Simulation summary

Calculations on the band of the S-C stretch of CH2 bonded to C and S (one mode per cell) at the reacting site after the step OH* + EtSH → SEt* + H2O on hydroxylated monoclinic HfO2(-111), with 2.3 terminal OH and 2.3 bridging OH per nm² (1.3 nm² cell) with PBEsol (remark: such values missed their lab check in r2SCAN+rVV10; the product may have lower forms) yield a harmonic vibrational wavenumber ν̃ of 659 1/cm.
Calculations on a neutral Be atom on Al's site in clean (11-20) surface of AlN (calculated in a cell of 1.07 square nanometers) with r2SCAN+rVV10 (remark: includes a rearrangement of the surface; its k-points omit Γ, so the gap may be too wide) yield a lowest unoccupied level of the slab (with Be in the fifth atomic layer, relative to vacuum) of -5.24 eV.
With HSE06-D3(BJ)//r2SCAN+rVV10 with a CCSD(T) cluster correction, we obtain for the etch step (*N)2(*NH)Si(OH) + HF(g) + NH3(g) → (*N)(*NH)SiF(OH) + *NH + NH3(g) (HF breaking the Si-N back bond (to *N), with NH3 as the proton's relay) on β-Si3N4(0001) with 6.0 × 10¹⁴ OH/cm² and 6.0 × 10¹⁴ NH/cm² (computational cell spanning 1.50 nm² in the surface plane) (remark: not checked against measurements; a better way to the gas may need less; the surface is metastable, as it has a lower form) an E_des of the gaseous product of 0.29 eV.
Calculations on interstitial O near the interface of amorphous HfO2 on amorphous InGa3Zn2O8 (0.1 Å into the amorphous HfO2 from interface 2, bonded to 1 Hf + 2 O at charge +2, bonded to 2 Hf + 1 In at charge -2) with TASK (remark: one site in one model; the glass itself may hold the carrier; not converged with the cell's size; the same calculation in HSE06 missed its lab check) yield an Et − Ev (0/-2), a-InGa3Zn2O8 of 0.87 eV.
With r2SCAN+rVV10 on rev-vdW-DF2 geometries, we obtain for an ordered monolayer of the phosphonic acid C11H25O3P (R-PO(OH)2 → RPO3H* + ½ H2, R = undecyl) on unmodified NiAl (110) surface (remark: not checked against measurements; a small difference, which magnifies errors) an incremental reaction energy per added molecule (3.46 → 4.33 nm⁻², negative if exothermic) of -3.8 eV.
Calculations on the gas-phase dissociative electron attachment e⁻ + PtMe3(NH2) → PtMe3⁻ + NH2 with PBE0-D3(BJ)//ωB97X-D3(BJ) (remark: not checked against measurements) yield a thermodynamic threshold energy at 0 K of 0.64 eV.
With LAK on r2SCAN geometries, we obtain for a Ga atom (bonded to 4 O; 3.07 Å from the defect) at an O vacancy with one H 2.3 Å away (charge +1; as H on metal; the missing O was bonded to 1 In, 1 Ga and 2 Zn; the metals nearest to the vacant site are Ga at 2.0 Å, Zn at 2.2 Å, Zn at 2.4 Å, In at 3.0 Å and Ga at 3.1 Å) in amorphous-phase InGaZnO4 (remark: such values missed their lab check; a learned potential made the glass) a C_Q (e²qQ/h) of ⁷¹Ga of -14.4 MHz.
Calculations on the Zr(Si)–Cu(i) complex in low quartz (silica) (charge 0, spin 1/2, about C1 symmetry, nucleus: O with 2 Si at 1.63 to 1.64 Å and 1 Cu at 2.19 Å, 2.19 Å from the atom with the most spin) with r2SCAN on HSE06 geometries (remark: this charge is never the stable one) yield a CQ(¹⁷O) of -4.88 MHz and a Voronoi atomic spin population ρ of 0.021 electrons.